DFT results

According to PBEsol, SnGe$_6$SeTe$_6$ [Cm] has a m$_e$* of 0.28 m_e. According to PBE, AlIn2GaO6 [R3] has a m$_e$* of 0.20 m_e. At the PBEsol+U level, CuAgNaF$_4$ [Pc] (under +2.25% shear between [010] and [001]) (remark: doubtful) shows a m$_e$* of 2.88 m_e. According to r²SCAN, CuZn2GaS4 [I-42m] (-1% uniaxial strain along [001]) has a m$_e$* of 0.19 m_e. At the WC level, 15R-SiC [R3m] (+1% uniaxial strain along [0001]) shows a m$_e$* of 0.35 m_e. In experiments on unstrained SiC (15R, R3m), the electron mass is 1 m_e. According to PBEsol, theta-Al$_2$O$_3$ [C2/m] (under +3% shear between [010] and [100]) has a m$_e$* of 0.38 m_e. At the r²SCAN level, ordered Cd$_{0.75}$Zn$_{0.25}$Te [Cm] shows a m$_e$* of 0.10 m_e. According to PBE, Sn$_3$SrBa$_2$O$_9$ [P-3m1] has a m$_e$* of 0.14 m_e. According to GLLB-SC, Ge$_3$Hf$_3$N$_8$ [P-6] has a m$_e$* of 0.35 m_e. At the PBEsol level, ordered Ge$_{0.5}$Si$_{0.5}$O$_2$ [I4$_1$md] (under uniaxial strain of +2.25% in the [001] direction, other dimensions fixed) shows a m$_e$* of 0.31 m_e. At the LDA level, MoW$_3$SSe$_7$ [P3m1] (biaxial ε$_∥$ = +2%, (0001) plane) shows a m$_e$* of 0.44 m_e. According to r²SCAN+D3(BJ), Sc$_3$GaCdZnO$_8$ [R3m] (in the ZnCdGaAl$_3$O$_8$ lattice) has a m$_e$* of 0.41 m_e. At the PBEsol level, SnZn$_2$GeN$_4$ [Pc] shows a m$_e$* of 0.11 m_e. At the rSCAN level, TaLi$_3$O$_4$ [Pmn2$_1$] shows a m$_e$* of 0.69 m_e. At the PBE level, a sheet of SnI2 shows a m$_e$* of 0.27 m_e. At the PBE level, NbTaNa$_2$O$_6$ [R3] (biaxially strained by +2% in the (0001) plane, cell otherwise fixed) (remark: doubtful) shows a m$_e$* of 3.11 m_e. At the GLLB-SC level, InYSc$_2$O$_6$ [R3] shows a m$_e$* of 0.56 m_e. At the PBE level, GaCsBrF$_2$ [Imm2] shows a m$_e$* of 0.91 m_e. According to PBEsol, MgZn5O6 [R3] has a m$_e$* of 0.18 m_e. At the PBEsol level, Ti$_2$ScYO$_7$ [C2] (uniaxial strain ε = +1% along [100]) (remark: doubtful) shows a m$_e$* of 3.53 m_e. According to optB88-vdW, Zn$_2$Mg$_5$O$_7$ [R-3m] (uniaxial strain ε = -0.75% along [11-20]) has a m$_e$* of 0.34 m_e. According to LDA, AlB$_5$N$_6$ [Cm] (biaxially strained by +2.4% in the (001) plane, cell otherwise fixed) (remark: doubtful) has a m$_e$* of 0.68 m_e. At the r²SCAN level, SiO2 [P6222] shows a m$_e$* of 0.52 m_e. Measurements on SiO2 (amorphous) find an electron mass of 0.5 m_e (film, tunnelling effective mass, thermally grown thin oxide, Fowler-Nordheim tunnelling). According to RPBE, HfLaNO$_2$ [Pmma] has a m$_e$* of 0.59 m_e.